Calculated properties

| formula | system | theory | remark | shortest Cl-Pt bond length between adsorbate and surface [Å] | shortest B-O bond length between adsorbate and surface [Å] | largest B-Cl bond length change upon adsorption [Å] |
|---|---|---|---|---|---|---|
| BCl3 over Pt(111) partly covered by a (2×2) O adlayer of one-quarter monolayer in fcc threefold hollows | intact molecule, surface coverage 0.94 nm^-2 | r²SCAN+rVV10 | partly dissociated, with a bond stretched by over 18%; a bond of the surface opens | 2.35 | 1.33 | 0.335 |